Simulation summary

Task: estimate the r²SCAN result for SiO2 (P41212, no. 92) (α-cristobalite structure, in shear on (010) along [100], other stresses relaxed).
Answer: volumetric strain at a shear strain of 42% -13.2 %, volumetric strain at a shear strain of 45.5% -14.1 %, volumetric strain at a shear strain of 49% -14.8 % and volumetric strain at a shear strain of 52.5% -15.4 %

Task: estimate the r²SCAN result for TaAl3 (I4/mmm, no. 139) (D022 structure, under a constant hydrostatic pressure of 4 GPa, in tension along [100], other stresses relaxed, stress and strain counted from the hydrostatic state).
Answer: volume strain εV in tension at ε = 1% 0.5 %, volume strain εV in tension at ε = 2.5% 1.3 %, volume strain εV in tension at ε = 5% 2.7 %, volume strain εV in tension at ε = 7.5% 4.2 %, volume strain εV in tension at ε = 10% 5.6 % and volume strain εV in tension at ε = 12.5% 6.9 %

Task: estimate the r²SCAN result for Pt (Fm-3m, no. 225) (in shear on (110) along [1-10], other stresses relaxed) (remark: a lower, probably false magnetic state was set aside).
Answer: volumetric strain at a shear strain of 1.4% 0.0 % and volumetric strain at a shear strain of 3.5% 0.0 %

Task: estimate the PBEsol result for Co (P63/mmc, no. 194) (in shear on (11-20) along [0001], other stresses relaxed) (remark: past the first instability in PBEsol).
Answer: volumetric strain at a shear strain of 12.2% 0.7 %, volumetric strain at a shear strain of 14% 0.9 %, volumetric strain at a shear strain of 15.5% 1.1 %, volumetric strain at a shear strain of 17.5% 1.3 % and volumetric strain at a shear strain of 21% 1.7 %